Formula; Space group; Case; Theory; Remark; Result
MoSi2 (molybdenum silicide); I4/mmm, No. 139; iron incorporated on the molybdenum sublattice (FeMo); RPBE; not checked against measurements; "relative formation energy of Fe (most stable site = 0) under extreme Mo-rich conditions, at which a native defect forms at no energy cost 2.88 eV; relative formation energy of Fe (most stable site = 0) under extreme Si-rich conditions, at which a native defect forms at no energy cost 0.00 eV; formation energy relative to the most stable Fe site, at the midpoint of the chemical potential range 0.00 eV"
NiSi (nickel silicide); Pnma, No. 62; iron incorporated on the silicon sublattice (FeSi); r²SCAN; not checked against measurements; "relative formation energy of Fe (most stable site = 0) under extreme Ni-rich conditions, at which a native defect forms at no energy cost 0.00 eV; relative formation energy of Fe (most stable site = 0) under extreme Si-rich conditions, at which a native defect forms at no energy cost 3.93 eV; formation energy relative to the most stable Fe site, at the midpoint of the chemical potential range 1.82 eV"